Formula & Symmetry & Functional & Highest phonon frequency [cm-1] & Highest longitudinal phonon frequency at gamma [cm-1] & Mean phonon frequency [cm-1] & Debye temperature of the mean phonon frequency [K] & Widest phonon gap [cm-1] & Zero point energy [meV/atom] \\
\hline
kyanite-type Al2GeO5 & P-1 & r²SCAN & 934 & 934 & 479 & 919 & 0 & 89.1 \\